First-principles data

1. gas-phase reaction Al(C2H5)2(CH3O) → AlH(C2H5)(CH3O) + C2H4: ωB97M(2)//PBE0-D3(BJ) (remark: the same calculation in ωB97M-V missed its lab check on main-group barriers) enthalpy of activation at 298 K for a single step 156.0 kJ/mol
2. gas-phase reaction BMe2(NEtMe) → BMe2(NHMe) + C2H4: r²SCAN-D4//PBE0-D3(BJ) (remark: not checked against measurements) ΔH‡ (298 K), one step 328.7 kJ/mol